DFT results

Zn2Sn2SSeTe2 (R3m) by GGA-PBEsol => E$_{form}$ -0.30 eV/atom
CuSi (P63/mmc) by SCAN (remark: doubtful: it includes the strain energy of another functional's geometry) => total-energy difference E − E_Immm 360.1 meV/atom
Mn2Ru5Co (P3m1) by GGA-PBEsol => E$_{form}$ 0.05 eV/atom
monoclinic ordered Hf$_{0.5}$Ti$_{0.5}$Au (C2/m) by r²SCAN => magnetic moment 0.40 μ_B/atom
tetragonal SnAg$_3$Pt$_4$ (I4/mmm), +2.4% biaxial strain parallel to (110), zero out-of-plane strain by HSE => calculated E$_g$ 0.00 eV
VMoO2 (R-3m) by r²SCAN => volume per atom 10.6 Å³/atom
tetragonal Bi$_2$NiRuTi$_2$ (I$\bar{4}$2d), +1.6% biaxial strain parallel to (001), zero out-of-plane strain by HSE => calculated E$_g$^dir 0.822 eV, m$_h$* (harmonic average over directions) 0.568 m₀, strain energy 9.154 meV/atom, mean in-plane normal stress in the tension-positive convention 4.630 GPa
hexagonal RhSrO$_3$ (P6$_3$/mmc) by MACE-MPA-0 (machine-learned potential) (remark: without LO-TO splitting) => highest phonon wavenumber at q = 0 (without LO–TO splitting) 610 cm⁻¹
rhombohedral Hf$_2$WVC$_4$ (R$\bar{3}$m) by LDA (VWN) => calculated E$_g$ 0.00 eV
tetragonal CoPt$_4$Fe$_5$ (P4/mmm) by r²SCAN => E$_{form}$ -0.30 eV/atom
rhombohedral GaIn$_6$As$_7$ (R3), fixed In$_6$GaP$_7$ cell by GW (G₀W₀@r²SCAN) => calculated E$_g$ 1.09 eV
orthorhombic NiCr$_5$Nb$_6$ (Immm), -2.4% uniaxial strain parallel to [001] by HSE => volume per atom 14.4 Å³/atom